DFT results

Calculations on Li4Mn4NiAs4 [Cm] with DFT-r2SCAN yield a formation energy per atom of -0.55 eV atom⁻¹.
Calculations on Gd2Cr2C3 [C2/m] with DFT-r2SCAN yield a formation energy per atom of -0.28 eV atom⁻¹.
Calculations on UO2(OH) [I4/m, no. 87] with r2SCAN+U yield a formation energy per atom of -2.72 eV atom⁻¹.
Calculations on orthorhombic copper cadmium germanium sulfide with DFT-PBE yield a formation energy per atom of -0.42 eV atom⁻¹.
Calculations on LiLu2Cl6 [C2/m, no. 12] with DFT-r2SCAN yield a formation energy per atom of -2.28 eV atom⁻¹.
With DFT-r2SCAN, we obtain for Li3Mn3GeAs2 [P-62m] a formation energy per atom of -0.40 eV atom⁻¹.
With DFT-HSE06, we obtain for BaPb2MgF8 [P4mm, no. 99] a formation energy per atom of -3.11 eV atom⁻¹.
With r2SCAN+U, we obtain for LiTi2O4 [Imma] a formation energy per atom of -3.07 eV atom⁻¹.